| formula | symmetry | case | functional | result |
|---|---|---|---|---|
| Al1 Ba4 Zn3 | Pmm2 | (011) slab | r²SCAN | surface formation energy 0.52 J/m² |
| Ag1 Te5 | Cmcm | - | r2SCAN+rVV10 | bulk elastic modulus 52 GPa |
| layered perovskite Li2SrTa2O7 | I4/mmm | (100) slab | r²SCAN | surface formation energy 1.11 J/m² |
| C3 Hf2 Nb2 | C2/m | (101) slab | r²SCAN | surface formation energy 2.21 J/m² |
| Er1 Pt5 | P6/mmm | (30-31) slab | r²SCAN | workfunction 4.64 eV |
| Bi4Te5S | Cm | - | r2SCAN+D4 | volume 34.0 Å³ per atom |
| As8 Cu1 S7 Si8 | P1 | - | r2SCAN+rVV10 | volume 22.1 Å³ per atom |
| MgPt5 | Cmmm | (111) surface | r²SCAN | surface formation energy 1.87 J/m² |